{"formula": "the aqueous reaction H2O2 + SiHF(OH)2 → H2O + SiF(OH)3", "case": "undissociated molecules at 1 mol/L in pure water, no explicit solvent", "xc": "PBE0-D3(BJ)/SMD//B3LYP-D4", "remark": "checked against only a few measurements", "Gibbs free energy of reaction at 25 °C [kJ mol⁻¹]": -438.7}
{"formula": "gas-phase reaction AlMe2(iPr) → AlHMe2 + propene", "xc": "ωB97M-V//PBE0-D3(BJ)", "remark": "this method missed its lab check", "enthalpy of activation at 298 K (one step) [kJ mol⁻¹]": 124.8, "Δ‡G (one step, 298 K, 1 bar) [kJ mol⁻¹]": 133, "Δ‡G (one step, 500 K, 1 bar) [kJ mol⁻¹]": 136, "Δ‡G (one step, 700 K, 1 bar) [kJ mol⁻¹]": 139}